DFT (r2SCAN) predicts that Ti₃Zr₄GeO₁₆ (P1, triclinic) has a shear modulus μ of 76.3 GPa and a Young's modulus E of 201 GPa.